Compound, Symmetry, Case, Theory, Remark, Result
Si, -, "defect pair of S on a lattice site and a single vacancy (S(Si)–V(Si)), in its lowest form at each charge", r2SCAN meta-GGA, -, "relaxation volume (charge -1, Fermi level at the valence band top) -18.2 Å³; relaxation volume (charge -1, Fermi level at the conduction band bottom) -15.3 Å³; slope of the formation energy with tensile biaxial strain in the (001) plane (charge -1, Fermi level at the valence band top, minimum over orientations) 112 meV/%; slope of the formation energy with tensile biaxial strain in the (001) plane (charge -1, Fermi level at the valence band top, maximum over orientations) 194 meV/%; slope of the formation energy with tensile strain under uniaxial stress along [110] (charge -1, Fermi level at the valence band top, minimum over orientations) 18 meV/%; slope of the formation energy with tensile strain under uniaxial stress along [110] (charge -1, Fermi level at the valence band top, maximum over orientations) 164 meV/%"
amorphous In-Ga oxide (In:Ga = 2:1), -, "In atom (bonded to 6 O; 2.07 Å from the defect) at an O vacancy (charge +2; the missing O was bonded to 2 In and 1 Ga; nearest metals In at 2.0 Å, In at 2.1 Å, Ga at 2.4 Å, In at 2.9 Å and Ga at 3.4 Å)", r2SCAN meta-GGA, "not checked against measurements; a learned potential made the glass; includes a lasting rearrangement of the glass; without the cell's charged background, about 0.2 eV higher per unit of positive charge; with the core hole its sign may differ", initial-state In 1s binding-energy shift (relative to its element's mean in the defect-free film) -0.04 eV; initial-state In 1s binding-energy shift (relative to the same atom without the defect) 0.05 eV
"breaking of the Y-O bond in a cluster model of Y2O3, YCl2(H2O)-OY(OH)2(H2O), on reaction with HCl in the aqueous phase", -, "3 further explicit waters, etchant at 1 mol/L, its parts already together, a path on which the metal first binds the new group", ωB97M-V/C-PCM//B3LYP-D4, "this method missed its lab check; includes the metal's uptake of water; the metal may hold too few waters; forms with a further bridge, which can be much lower, were left out", "Gibbs energy of the intermediate relative to the separated reactants (with the bond whole and a new group other than water on the metal, 25 °C) -214.1 kJ/mol; Gibbs energy of the second transition state relative to the separated reactants (Y-O breaks, 25 °C) -172.2 kJ/mol; Gibbs energy of the product complex relative to the separated reactants (25 °C) -166.9 kJ/mol"
PSG with a cation fraction P/(P + Si) of 1/9 (model Si32P4O74), -, "reaction P-O + HBr → P-Br + H-O of one molecule with one P-O bond, at one 1.54 Å bond picked as typical, with the attacked P bonded to 4 O, and the leaving O to 1 P and 1 Si at an angle of 157° to the bond", r2SCAN+rVV10, "barely checked against measurements; the glass is a bond-switching model; probably about 0.2 eV too low, to judge by coupled cluster on molecules", transition-state energy (relative to the free gas and the empty glass) 2.06 eV; activation barrier (from the molecule's lowest state beside the bond) 2.49 eV
fluorinated bixbyite Y2O3(111) at 9.3 F/nm², -, "etch step *YF2 + HCl(g) → *YF2-Cl + H (on 1 O) (HCl splitting its H-Cl bond), at a site with one Y that starts bonded to O at 2.20, O at 2.22, O at 2.28, O at 2.33, F at 2.29 and F at 2.38 Å, 1.94 nm² cell", rev-vdW-DF2//r2SCAN+rVV10, "not checked against measurements; the surface has many forms, and lower ones may exist", adsorption energy before reaction (negative if bound) -0.31 eV; reaction energy (from the separated reactants to the product) -1.43 eV
monoclinic ZrO2, -, "substitutional Tc on the Zr site (Tc(Zr)), charge +2, spin 1/2, about C1 symmetry, nucleus: O with 1 Tc at 2.15 Å, 3 Zr at 2.18 to 2.31 Å and 2 O at 2.38 to 2.44 Å, 2.15 Å from the atom with the most spin", PBEsol on HSE06 geometries, -, isotropic ¹⁷O hyperfine coupling a 0.92 MHz; axial ¹⁷O hyperfine coupling b (A∥ = a + 2b) 1.96 MHz; quadrupole coupling eQVzz/h of ¹⁷O -3.67 MHz; net spin on the atom (in its Voronoi cell) 0.001 electrons
"Sr/Ta co-substituted Pca2₁ Hf0.5Zr0.5O2 (Sr on 6.25% of cation sites, Ta on 12.5% of cation sites)", -, "stress-free, one quasi-random Hf13Zr13Ta4Sr2O64 cell, uniform polarization reversal with oxygen crossing the cation planes, through Pbcm", GGA-PBEsol, the same calculation in r2SCAN+rVV10 missed its lab check; real films switch at far lower fields, intrinsic coercive field from the path's steepest slope (forward) 14.6 MV/cm; intrinsic coercive field from the path's steepest slope (backward) 16.7 MV/cm
ferroelectric LiTaO3, R3c, "substitutional Bi on the Ta site (Bi(Ta)), in the growth that favours it most, with chemical potentials relative to the elements of -1.7 eV for Bi and -8.51 eV for Ta", r2SCAN with HSE06 band edges, not checked against measurements, formation energy with Fermi level at valence band top (charge 0) 1.49 eV; formation energy with Fermi level at valence band top (charge -1) 4.56 eV; formation energy with Fermi level at valence band top (charge -2) 7.35 eV; formation energy with Fermi level in mid gap 1.49 eV
Hf0.5Zr0.5O2 (polar orthorhombic Pca2₁) doped with Lu on 6.25% of the cation sublattice and charge-balanced by vacancies on 1.56% of O sites, -, "(111) film at 0% biaxial strain, one quasi-random Hf15Zr15Lu2O63 cell, uniform polarization reversal with the polar and spacer layers swapping roles", HSE06 on r2SCAN+rVV10 geometries, -, computed band gap (at the transition state) 5.28 eV
bare (111)-oriented Ir, -, "band of the symmetric Ir-O stretch of O bonded to three Ir (one mode per cell) at the reacting site after the step RuO4 → RuO3* + O*, 1.0 nm² cell", GGA-PBEsol, the product may have lower forms, mean length of the stretching bonds 2.043 Å
O2 on an otherwise clean Ru(10-10) surface, -, "coverage 1.09 per nm², intact", RPBE, "the same calculation in r2SCAN+rVV10 missed its lab check; at best metastable, as a reacted form is lower in r2SCAN+rVV10", adsorption energy (negative if bound) -1.41 eV
GaAs, -, "Ga-on-As antisite defect (Ga(As)), net spin 0 μB at charge 0 and 1 μB at charge -1", HSE06 + one-dimensional multiphonon theory, "the spin is unsure; from an extrapolated curve; such values missed their lab check badly, and real capture can be far faster", direct multiphonon capture cross-section at 300 K (electron capture at charge 0) 7.5e-18 cm²; direct multiphonon capture cross-section at 150 K (electron capture at charge 0) 1.5e-18 cm²; direct multiphonon capture cross-section at 450 K (electron capture at charge 0) 1.2e-17 cm²; direct multiphonon capture coefficient at 300 K (electron capture at charge 0) 3.5e-10 cm³/s; activation energy of the capture cross-section near 300 K (electron capture at charge 0) 0.04 eV